Simulation summary

According to r²SCAN+rVV10, Pb₂CuO₂Br₂ (P2₁/m) has a formation energy from the elements of -0.99 eV atom⁻¹.
According to r²SCAN+rVV10, Ge₅As₂Te (Imm2) has a formation energy from the elements of 0.01 eV atom⁻¹.
According to r²SCAN+rVV10, KYS₂ (P6₃/mmc) has a formation energy from the elements of -2.20 eV atom⁻¹.
At the r²SCAN level, CsSbP2O7 (P1) shows a formation energy from the elements of -2.17 eV atom⁻¹.
At the r²SCAN+D4 level, (N₂O₄)(Cl₂) (P2₁/c) shows a formation energy from the elements of -0.18 eV atom⁻¹.
At the r²SCAN level, CaBi₃O₄Te₂ (C2) (spin polarisation off) shows a formation energy from the elements of -1.36 eV atom⁻¹.
According to r²SCAN, K₂HgTe (Fm3̄m) has a formation energy from the elements of -0.92 eV atom⁻¹.
According to PBE, Cs₂CaBi₃ (P6₃/mmc) has a formation energy from the elements of -0.49 eV atom⁻¹.
At the r²SCAN+rVV10 level, SbAsO₃ (R3) shows a formation energy from the elements of -1.29 eV atom⁻¹.
According to r²SCAN, Ra2TiO4 (C2/m) has a formation energy from the elements of -3.17 eV atom⁻¹.
At the r²SCAN level, NaFeN (P4₂/mmc) shows a formation energy from the elements of 0.04 eV atom⁻¹.
According to r²SCAN+rVV10, MoH₂S₂ (P6̄m2) has a formation energy from the elements of -0.58 eV atom⁻¹.